Computed values

Compound & Symmetry & System & Method & Remark & Defect formation enthalpy ΔHf [eV] \\
\hline
monoclinic SnPtTe₄ & P2/m, #10 & neutral Sn_Pt, 24-atom simulation cell, with respect to the elemental phases & LDA & doubtful: it includes the strain energy of another functional's geometry & 1.0 \\